DFT results

formula, system, theory, remark, result
Rh(hfac)(CO)2* → Rh(CF3C(O)CC(CF3)O)(CO)2* + H* on Rh(111) at 4.5 C2H5 per nm² precoverage, "1.57 nm² cell, hfac: hexafluoroacetylacetonate", r2SCAN+rVV10//rev-vdW-DF2, "the same calculation in rev-vdW-DF2 missed its lab check on clean surfaces' barriers; the barrier may be too high, as the path starts above the reactants' lowest state; the slab's lower magnetic state isn't used", "forward activation barrier from the adsorbed reactant 1.47 eV; apparent activation energy relative to the gas-phase reactant -1.48 eV; transition-state destabilisation relative to the clean surface, both energies referenced to the gas (positive = less stable) 1.30 eV"
Zn(C2H5)2* → Zn(C2H5)* + C2H5* on Mo(110) precovered with 8.0 Cl atoms/nm², cell cross-section 1.12 nm^2, r2SCAN+rVV10//rev-vdW-DF2, "the same calculation in rev-vdW-DF2 missed its lab check on clean surfaces' barriers; the layer rearranges into a higher form than its reference, and a lower one may exist; the saddle has no imaginary mode on a rigid slab", forward activation barrier from the adsorbed reactant 0.35 eV